Compound & System & Method & Remark & Result \\
\hline
an O vacancy with added F near the interface of amorphous Al2O3 on amorphous In3GaZn2O8 & 5.2 Å into the amorphous Al2O3 from interface 1 & HISS & one site in one model; a nearby site is lower; a lower state of another sort isn't counted; a lower structure may be missing; not checked against measurements & passivation energy with respect to molecular F$_2$ for E$_F$ at midgap of amorphous In$_3$GaZn$_2$O$_8$ (exothermic < 0) -3.78 eV; energy of reaction for passivation from HF with 1/2 H$_2$ given off, Fermi energy at midgap of amorphous In$_3$GaZn$_2$O$_8$ (negative = exothermic) -0.74 eV \\
gas-phase reaction Hf(CH3)2Cp2 + cyclo[NHSiH2NHSiH2] → Hf(NHSiH2NHSiH2CH3)(CH3)Cp2 & second reactant: a molecular model of a silazane ring of two Si; surface modeled: silicon nitride & transition-state theory with Eckart tunneling on PW6B95-D3(BJ)//ωB97X-D3(BJ) & not checked against measurements; a structure keeps a stray imaginary mode & log₁₀[k$_∞$(100 °C)/(cm³ molec⁻¹ s⁻¹)] -22.6; log₁₀[k$_∞$(200 °C)/(cm³ molec⁻¹ s⁻¹)] -21.5; log₁₀[k$_∞$(300 °C)/(cm³ molec⁻¹ s⁻¹)] -20.7; log₁₀[k$_∞$(400 °C)/(cm³ molec⁻¹ s⁻¹)] -20.2 \\
amorphous gallium zinc oxide (Ga:Zn = 2:1 in atomic ratio) with interstitial hydrogen & number of atoms: 168, sample index: 1, Fermi level: CBM, reference: ½H$_2$ & HSE & a learned potential made the glass; not checked against measurements; includes a lasting rearrangement of the glass & defect formation energy at the lowest-energy site (q = -1, OH beside two trapped electrons) -0.05 eV \\
fluorinated C-type (bixbyite) In$_2$O$_3$(111) with 3.4 μ-F per nm² & etch step *InF2 + *O + HF(g) + HF(g) → *InF2-F + *O-H + HF(g) (HF splitting its H-F bond over InF2 and O, with a second HF as the proton's relay), 1.78 nm² surface cell & r²SCAN+rVV10 & - & outward surface dipole change per cell from before to after the step, with any gas-phase product removed -0.20 e Å \\
hydrogenated amorphous silicon carbonitride (a-SiCN:H, 21 at.% H, Si$_{46}$N$_{32}$C$_{26}$H$_{28}$ cell) & one Kr atom, most stable site in a single supercell, center 2.36 Å from the nearest unperturbed host atom, shortest guest–host distance d(Kr–H) = 2.42 Å, static & r²SCAN+rVV10 & the glass is a bond-switching model; bonds of the glass change; counted from a lower form of the glass & Kr Bader charge 0.01 e; Δr$_{max}$ of the host atoms 0.57 Å; distortion energy of the glass matrix 0.01 eV \\
bond-breaking step that turns adsorbed AlClF$_2$ into adsorbed AlClF plus fluorine adatom on Al/Rh-terminated RhAl(110) & - & harmonic transition-state theory on r²SCAN+rVV10//rev-vdW-DF2 & the same calculation in rev-vdW-DF2 missed its lab check on barriers & log10 of the forward rate constant in s⁻¹ at 200 °C 5.6; log10 of the forward rate constant in s⁻¹ at 300 °C 7.0; log10 of the forward rate constant in s⁻¹ at 400 °C 7.9; log10 of the backward rate constant in site⁻¹ s⁻¹ at 300 °C and unit coverages 11.3; log₁₀ of the surface reaction probability per collision from the gas phase at 300 °C 0.0 \\
pristine tungsten (110) substrate & C atom (bonded to H and 2 C, and to W of the surface; one of 2 alike) of intact adsorbed PhSH, areal coverage of 0.88 per square nanometer & PBEsol ΔSCF on r²SCAN+rVV10 geometries & its lab check passed, but had no case like this; at best metastable, as a reacted form is lower & C 1s core-level binding energy relative to E$_F$ (calibrated against one experimental peak) 284.07 eV \\
Ni + Os system (two neutral atoms in free space) & lowest-energy state found, zero impact parameter, as a function of c.m. collision energy & scalar-relativistic ωB97M-V & not checked against measurements & apsis of the collision at 300 eV 0.857 Å; apsis of the collision at 1000 eV 0.649 Å; apsis of the collision at 3000 eV 0.4754 Å \\
gas-phase dissociative ionization e⁻ + SbMe2(NCO) → SbMe(NCO)⁺ + CH3 + 2 e⁻ & - & r²SCAN-D4//ωB97X-D3(BJ) & not checked against measurements & thermodynamic threshold (T = 0 K) 10.10 eV \\
W at the Σ11 (332)[1-10] symmetric tilt grain boundary in bcc Mo & one solute atom per 0.93 nm² & r²SCAN & only its sign was checked against measurements & solute-induced change in the work of separation per solute atom in the Rice-Wang model, lowest-energy site on either fracture surface (negative = embrittling) 0.00 eV; change in ideal work of separation per area, solute in its most stable free-surface site on either side 0.00 J/m2 \\
fluorinated monoclinic HfO2(-111), with 18.3 F per nm² & band of the Hf-F stretch of F bonded to three Hf (mixed with the skeletal bend at Hf bonded to five F and four O; skeletal bend at Hf bonded to four F and three O; 5 modes per cell), cell area 1.3 nm² & GGA-PBEsol & not checked against measurements; less sure, as it couples to atoms that were held; rough, from few k-points & per-cell infrared absorption intensity summed over x and y in the surface plane 140 km/mol \\
clean MgO(100) & surface Mg atom (bonded to 5 O, and to F of the adsorbate; level with the adsorbate-free surface's top heavy atom; one of 4 alike) beside intact adsorbed SiF4, areal coverage of 0.71 per square nanometer & PBEsol ΔSCF on r²SCAN+rVV10 geometries & its lab check passed, but had no case like this; its calibration, in a metal, may not carry over & Mg 2p3/2 BE (vs. E$_{vac}$ of the adsorbate-free surface, one-point calibration to experiment) 53.96 eV \\
P2 adsorbed on the (110) facet of Al$_3$Ti with Al as the terminating layer & - & optB88-vdW//rev-vdW-DF2 & the same calculation in rev-vdW-DF2 missed its lab check & E$_f$ (vs. PH$_3$(g), H$_2$(g)) -2.07 eV \\
CH3O adsorbed on Cu(111) & - & RPBE//rev-vdW-DF2 & the same calculation in rev-vdW-DF2 missed its lab check & formation energy taking CH$_4$(g), H$_2$O(g) and H$_2$(g) as reference states 1.69 eV \\
gaseous ZrHF & name: fluorohydridozirconium & r²SCAN-D4//ωB97X-D3(BJ) & not checked against measurements & VIE 7.26 eV; adiabatic ionization energy 7.13 eV; electron affinity at the fixed neutral geometry 0.71 eV; adiabatic electron affinity (EA_a) 0.75 eV; anion vertical electron detachment energy (VEDE) 0.78 eV \\
amorphous oxide with a metal composition of In:Ga:Zn = 2:1:1 & Zn atom (bonded to 4 O at 1.96 to 2.06 Å), defect-free, melt-quenched sample 7 & r²SCAN & such values missed their lab check; a learned potential made the glass & zinc-67 quadrupolar coupling C_Q -19.0 MHz; asymmetry η$_Q$ of the quadrupole coupling tensor 0.88 \\